According to r²SCAN, AuPtNb<sub>2</sub> (space group Cmmm) has an interband ε2 (0.5 eV) of 59, an interband ε2 (0.75 eV) of 42, an interband ε2 (1 eV) of 44, an interband ε2 (1.25 eV) of 40, an interband ε2 (1.5 eV) of 33 and an interband ε2 (2 eV) of 22.

At the r²SCAN level, Sc6GeAs3P2 (space group C2/m) shows an interband ε2 (0.5 eV) of 27, an interband ε2 (0.75 eV) of 22, an interband ε2 (1 eV) of 19, an interband ε2 (1.25 eV) of 14, an interband ε2 (1.5 eV) of 13 and an interband ε2 (2 eV) of 12.